Computed values

compound	system	theory	remark	harmonic Gibbs free energy of adsorption at 10 Pa and 200 °C [eV]	harmonic Gibbs free energy of adsorption at 10 Pa and 300 °C [eV]	harmonic Gibbs free energy of adsorption at 10 Pa and 400 °C [eV]
Al(iPr-amd)(C<sub>2</sub>H<sub>5</sub>)<sub>2</sub> adsorbed on the aluminum-terminated NiAl(100) slab	iPr-amd: N,N'-diisopropylacetamidinate	rev-vdW-DF2	this method missed its lab check on binding energies; a bond is so stretched that an adsorbate may be little more than its pieces	-0.44	-0.07	0.30
CH<sub>2</sub>CHNH<sub>2</sub> adsorbate on Ni<sub>2</sub>Al<sub>3</sub>(10-11), Al-terminated	-	rev-vdW-DF2	this method missed its lab check on binding energies	-0.88	-0.60	-0.31
Al(C2H5)2(hfac) adsorbed on Al/Cu-terminated θ-CuAl2(101)	hfac: hexafluoroacetylacetonate	rev-vdW-DF2	this method missed its lab check on binding energies	-0.25	0.08	0.41
CH<sub>2</sub>NH on aluminum-terminated D0₂₃-structured ZrAl<sub>3</sub>(110)	-	rev-vdW-DF2	this method missed its lab check on binding energies	-0.47	-0.19	0.07
Al(C<sub>2</sub>H<sub>5</sub>)<sub>2</sub>I adsorbed on η2-CuAl(001) terminated by Al and Cu (axes b < c < a)	-	optB88-vdW//rev-vdW-DF2	the same calculation in rev-vdW-DF2 missed its lab check on binding energies	-0.58	-0.30	-0.02
F_ad on Rh(100)	-	optB88-vdW//rev-vdW-DF2	the same calculation in rev-vdW-DF2 missed its lab check on binding energies	-3.02	-2.81	-2.61